Calculated properties

HSE06 on r²SCAN geometries gives an O atom (bonded to 2 Ga and 1 Zn; 2.87 Å from the defect) at an O vacancy holding one H (charge +1; as H on metal; the missing O was bonded to 3 Ga; nearest metals Ga at 2.0 Å, Ga at 2.4 Å, Ga at 2.5 Å, Ga at 3.1 Å and Zn at 3.5 Å) in amorphous Ga-Zn oxide (Ga:Zn = 5:1) (remark: such values missed their lab check; a learned potential made the glass) a ¹⁷O quadrupole coupling C_Q (eQV_zz/h) of 5.62 MHz.
LAK on r²SCAN geometries predicts that an O atom (bonded to 1 In and 3 Zn at 1.94 to 2.37 Å) in amorphous multicomponent oxide with In, Ga and Zn cations in a mole ratio of 1:2:1 (defect-free, quenched sample 2) (remark: such values missed their lab check; a learned potential made the glass) has a ¹⁷O quadrupole coupling C_Q (eQV_zz/h) of -2.87 MHz.
HSE06 on r²SCAN geometries predicts that an O atom (bonded to 4 Zn at 1.95 to 2.04 Å) in amorphous Ga-Zn mixed oxide with a molar Ga-to-Zn ratio of 1:5 (defect-free, quenched sample 2) (remark: such values missed their lab check; a learned potential made the glass) has a ¹⁷O quadrupole coupling C_Q (eQV_zz/h) of 2.87 MHz.
r²SCAN with semicore states predicts that an O atom (bonded to 1 Ga and 2 Zn at 1.80 to 2.10 Å) in low-density non-crystalline InGaZnO4 (mass density 4.75 g/cm³) (defect-free, quenched sample 2) (remark: such values missed their lab check; a learned potential made the glass) has a ¹⁷O quadrupole coupling C_Q (eQV_zz/h) of 4.51 MHz.
LAK on r²SCAN geometries gives an O atom (bonded to 1 In, 1 Ga and 1 Zn; 3.16 Å from the defect) at an O vacancy (charge +2; the missing O was bonded to 2 In and 1 Ga; nearest metals In at 2.2 Å, Ga at 2.5 Å, Zn at 3.2 Å, Zn at 3.3 Å and In at 3.3 Å) in amorphous multicomponent oxide with In, Ga and Zn cations in a mole ratio of 5:1:6 (remark: such values missed their lab check; a learned potential made the glass; includes a lasting rearrangement of the glass) a ¹⁷O quadrupole coupling C_Q (eQV_zz/h) of 3.97 MHz.
HSE06 on r²SCAN geometries predicts that an O atom (neighbours Ga at 1.87 Å (which has 4 O), In at 2.09 Å (6 O), Zn at 2.12 Å (4 O), In at 2.29 Å (6 O); 3.66 Å from the defect) at interstitial H (charge -1; as H on metal; nearest metals Ga at 1.6 Å, Zn at 2.1 Å, Ga at 2.6 Å, Zn at 2.7 Å and Ga at 3.1 Å) in amorphous In-Ga-Zn oxide (In:Ga:Zn = 1:1:2) (remark: such values missed their lab check; a learned potential made the glass; usually not the lowest form at this charge) has a ¹⁷O quadrupole coupling C_Q (eQV_zz/h) of 2.63 MHz and an EFG asymmetry parameter η of 0.74.
HSE06 on r²SCAN geometries gives an O atom (bonded to 1 Ga and 2 Zn; 3.12 Å from the defect) at an O vacancy holding two H (charge 0; as two H on metals; the missing O was bonded to 2 Ga and 1 Zn; nearest metals Ga at 1.8 Å, Zn at 1.9 Å, Ga at 2.2 Å, Zn at 3.2 Å and Ga at 3.2 Å) in amorphous Ga-Zn mixed oxide with a molar Ga-to-Zn ratio of 1:1 (remark: such values missed their lab check; a learned potential made the glass) a ¹⁷O quadrupole coupling C_Q (eQV_zz/h) of 5.46 MHz.
LAK on r²SCAN geometries predicts that an O atom (bonded to 1 In, 1 Ga and 2 Zn; 2.59 Å from the defect) at an O vacancy holding one H (charge -1; as H on metal; the missing O was bonded to 1 Ga and 2 Zn; nearest metals In at 1.6 Å, In at 1.8 Å, Zn at 1.9 Å, Zn at 3.5 Å and In at 3.6 Å) in amorphous multicomponent oxide with In, Ga and Zn cations in a mole ratio of 5:1:3 (remark: such values missed their lab check; a learned potential made the glass; it may ionize in a larger cell; metals trap two of the electrons, and in HSE06 such forms are almost never as stable as charge +1) has a ¹⁷O quadrupole coupling C_Q (eQV_zz/h) of -2.04 MHz.
HSE06 on r²SCAN geometries predicts that an O atom (bonded to 2 In and 2 Ga; to 1 In and 2 Ga without the defect; 3.10 Å from the defect) at an O vacancy holding one H (charge +1; as H on metal; the missing O was bonded to 2 In and 1 Ga; nearest metals Ga at 1.9 Å, In at 2.2 Å, In at 2.4 Å, Ga at 3.0 Å and Ga at 3.4 Å) in amorphous In-Ga mixed oxide with a molar In-to-Ga ratio of 1:2 (remark: such values missed their lab check; a learned potential made the glass) has a ¹⁷O quadrupole coupling C_Q (eQV_zz/h) of 4.40 MHz.
LAK on r²SCAN geometries gives an O atom (bonded to 3 Ga; 3.49 Å from the defect) at an O vacancy (charge +2; the missing O was bonded to 2 Ga and 1 Zn; nearest metals Zn at 2.6 Å, Ga at 2.9 Å, Ga at 3.0 Å, Ga at 3.1 Å and Ga at 3.2 Å) in amorphous Ga-Zn mixed oxide with a molar Ga-to-Zn ratio of 2:1 (remark: such values missed their lab check; a learned potential made the glass) a ¹⁷O quadrupole coupling C_Q (eQV_zz/h) of 4.08 MHz.
r2SCAN gives an O atom (bonded to 3 In and 1 Ga; 3.94 Å from the defect) at an O vacancy holding one H (charge -1; as H on metal; the missing O was bonded to 2 In and 1 Ga; nearest metals In at 1.4 Å, In at 1.9 Å, Ga at 2.2 Å, In at 3.4 Å and In at 3.4 Å) in amorphous In-Ga mixed oxide with a molar In-to-Ga ratio of 2:1 (remark: such values missed their lab check; a learned potential made the glass; metals trap two of the electrons, and in HSE06 such forms are almost never as stable as charge +1) a ¹⁷O quadrupole coupling C_Q (eQV_zz/h) of -1.93 MHz and an EFG asymmetry parameter η of 0.72.
LAK on r²SCAN geometries predicts that an O atom (bonded to 3 In; to 3 In and 1 Zn without the defect; 2.70 Å from the defect) at an O vacancy (charge +2; the missing O was bonded to 2 In and 1 Zn; nearest metals Zn at 2.0 Å, In at 2.4 Å, In at 2.6 Å, In at 3.1 Å and Zn at 3.1 Å) in amorphous multicomponent oxide with In, Ga and Zn cations in a mole ratio of 4:2:3 (remark: such values missed their lab check; a learned potential made the glass) has a ¹⁷O quadrupole coupling C_Q (eQV_zz/h) of 3.35 MHz.
LAK on r²SCAN geometries gives an O atom (bonded to 2 In and 1 Zn; 2.82 Å from the defect) at an O vacancy (charge 0; the missing O was bonded to 4 Zn; nearest metals Zn at 1.5 Å, Zn at 1.9 Å, Zn at 2.2 Å, Zn at 2.3 Å and Zn at 3.3 Å) in amorphous In-Zn mixed oxide with a molar In-to-Zn ratio of 1:3 (remark: such values missed their lab check; a learned potential made the glass; includes a lasting rearrangement of the glass) a ¹⁷O quadrupole coupling C_Q (eQV_zz/h) of 3.47 MHz.
HSE06 on r²SCAN geometries predicts that an O atom (bonded to 1 In and 2 Ga; 2.89 Å from the defect) at an O vacancy holding two H (charge +2; as one H on metal and a hydroxyl; the missing O was bonded to 3 In and 1 Zn; nearest metals Zn at 1.8 Å, In at 2.1 Å, In at 2.4 Å, In at 2.4 Å and Ga at 3.8 Å) in amorphous In-Ga-Zn oxide (In:Ga:Zn = 2:1:1) (remark: such values missed their lab check; a learned potential made the glass) has a ¹⁷O quadrupole coupling C_Q (eQV_zz/h) of 4.92 MHz.
LAK on r²SCAN geometries gives an O atom (bonded to 4 In; 3.35 Å from the defect) (the lower in coupling of 2 such) at an O vacancy holding one H (charge -1; as H on metal; the missing O was bonded to 3 In; nearest metals In at 1.9 Å, In at 2.0 Å, In at 2.4 Å, In at 2.7 Å and Zn at 4.0 Å) in amorphous In-Zn oxide (In:Zn = 5:1) (remark: such values missed their lab check; a learned potential made the glass; the structure isn't a minimum in HSE06; it may ionize in a larger cell; metals trap two of the electrons, and in HSE06 such forms are almost never as stable as charge +1) a ¹⁷O quadrupole coupling C_Q (eQV_zz/h) of 1.25 MHz.
HSE06 on r²SCAN geometries gives an O atom (bonded to 2 In and 1 Zn; 2.68 Å from the defect) at an O vacancy holding one H (charge +1; as H on metal; the missing O was bonded to 3 In and 1 Zn; nearest metals Zn at 2.2 Å, In at 2.2 Å, In at 2.3 Å, In at 2.3 Å and Zn at 3.4 Å) in amorphous In-Zn oxide (In:Zn = 2:1) (remark: such values missed their lab check; a learned potential made the glass) a ¹⁷O quadrupole coupling C_Q (eQV_zz/h) of 4.35 MHz.
r2SCAN gives an O atom (bonded to 2 In and 1 Ga; 2.94 Å from the defect) at interstitial H (charge -1; as a hydroxyl; nearest metals In at 2.6 Å, In at 2.8 Å, In at 2.9 Å, Ga at 3.0 Å and In at 3.1 Å) in amorphous multicomponent oxide with In, Ga and Zn cations in a mole ratio of 2:2:1 (remark: such values missed their lab check; a learned potential made the glass; the structure isn't a minimum in HSE06; metals trap two of the electrons, and in HSE06 such forms are almost never as stable as charge +1; includes a lasting rearrangement of the glass) a ¹⁷O quadrupole coupling C_Q (eQV_zz/h) of 4.66 MHz and an EFG asymmetry parameter η of 0.35.
r2SCAN predicts that an O atom (bonded to 1 In, 1 Ga and 2 Zn; 3.50 Å from the defect) at an O vacancy (charge +2; the missing O was bonded to 2 In, 1 Ga and 1 Zn; nearest metals In at 2.0 Å, Zn at 2.2 Å, Ga at 2.3 Å, In at 2.7 Å and Zn at 3.3 Å) in amorphous multicomponent oxide with In, Ga and Zn cations in a mole ratio of 1:3:6 (remark: such values missed their lab check; a learned potential made the glass; includes a lasting rearrangement of the glass) has a ¹⁷O quadrupole coupling C_Q (eQV_zz/h) of -2.97 MHz and an EFG asymmetry parameter η of 0.64.
r²SCAN with semicore states predicts that an O atom (bonded to 4 In at 2.02 to 2.54 Å) in amorphous In-Ga-Zn oxide (In:Ga:Zn = 3:1:1) (defect-free, quenched sample 3) (remark: such values missed their lab check; a learned potential made the glass) has a ¹⁷O quadrupole coupling C_Q (eQV_zz/h) of 3.81 MHz.
r2SCAN predicts that an O atom (bonded to 3 Ga; 3.96 Å from the defect) at interstitial H (charge -1; as a hydroxyl; nearest metals Ga at 2.5 Å, Ga at 2.5 Å, Ga at 2.7 Å, Ga at 3.0 Å and Ga at 3.1 Å) in amorphous In-Ga mixed oxide with a molar In-to-Ga ratio of 1:5 (remark: such values missed their lab check; a learned potential made the glass; metals trap two of the electrons, and in HSE06 such forms are almost never as stable as charge +1; includes a lasting rearrangement of the glass) has a ¹⁷O quadrupole coupling C_Q (eQV_zz/h) of 6.56 MHz and an EFG asymmetry parameter η of 0.18.
HSE06 on r²SCAN geometries gives an O atom (of a hydroxyl; neighbours In at 2.13 Å (which has 5 O), In at 2.16 Å (6 O); H at 0.973 Å; 0.97 Å from the defect) at interstitial H (charge +1; as a hydroxyl; nearest metals In at 2.6 Å, In at 2.7 Å, Ga at 2.9 Å, In at 3.0 Å and Ga at 3.1 Å) in amorphous multicomponent oxide with In, Ga and Zn cations in a mole ratio of 3:1:2 (remark: such values missed their lab check; a learned potential made the glass) a ¹⁷O quadrupole coupling C_Q (eQV_zz/h) of -6.27 MHz and an EFG asymmetry parameter η of 0.58.
r2SCAN predicts that an O atom (bonded to 2 In and 1 Ga at 1.83 to 2.11 Å) in amorphous multicomponent oxide with In, Ga and Zn cations in a mole ratio of 3:2:1 (defect-free, quenched sample 2) (remark: such values missed their lab check; a learned potential made the glass) has a ¹⁷O quadrupole coupling C_Q (eQV_zz/h) of 5.25 MHz and an EFG asymmetry parameter η of 0.24.
HSE06 on r²SCAN geometries predicts that an O atom (bonded to 4 Zn; 2.88 Å from the defect) at an O vacancy holding one H (charge -1; as H on metal; the missing O was bonded to 4 Zn; nearest metals Zn at 1.6 Å, Zn at 1.8 Å, Zn at 1.9 Å, Zn at 2.1 Å and Zn at 2.9 Å) in amorphous Ga-Zn oxide (Ga:Zn = 1:2) (remark: such values missed their lab check; a learned potential made the glass; it may ionize in a larger cell; metals trap two of the electrons, and in HSE06 such forms are almost never as stable as charge +1) has a ¹⁷O quadrupole coupling C_Q (eQV_zz/h) of 2.10 MHz.
r2SCAN predicts that an O atom (of a hydroxyl; neighbours Zn at 1.94 Å (which has 4 O), In at 2.06 Å (5 O); H at 0.979 Å; 0.98 Å from the defect) at interstitial H (charge +1; as a hydroxyl; nearest metals Zn at 2.5 Å, Zn at 2.5 Å, Zn at 2.5 Å, In at 2.6 Å and In at 2.7 Å) in amorphous multicomponent oxide with In, Ga and Zn cations in a mole ratio of 2:1:2 (remark: such values missed their lab check; a learned potential made the glass; the structure isn't a minimum in HSE06; the sign means little, as η is near 1) has a ¹⁷O quadrupole coupling C_Q (eQV_zz/h) of 5.49 MHz and an EFG asymmetry parameter η of 0.93.
HSE06 on r²SCAN geometries gives an O atom (bonded to 1 In and 2 Ga; 3.67 Å from the defect) at an O vacancy holding one H (charge -1; as H on metal; the missing O was bonded to 3 In; nearest metals In at 1.6 Å, In at 2.1 Å, Ga at 3.1 Å, In at 3.5 Å and In at 3.6 Å) in amorphous In-Ga oxide (In:Ga = 1:1) (remark: such values missed their lab check; a learned potential made the glass; it may ionize in a larger cell; metals trap two of the electrons, and in HSE06 such forms are almost never as stable as charge +1; the sign means little, as η is near 1) a ¹⁷O quadrupole coupling C_Q (eQV_zz/h) of -4.58 MHz.
HSE06 on r²SCAN geometries predicts that an O atom (bonded to 3 In and 1 Zn at 2.03 to 2.17 Å) in amorphous multicomponent oxide with In, Ga and Zn cations in a mole ratio of 10:1:1 (defect-free, quenched sample 3) (remark: such values missed their lab check; a learned potential made the glass) has a ¹⁷O quadrupole coupling C_Q (eQV_zz/h) of 3.12 MHz.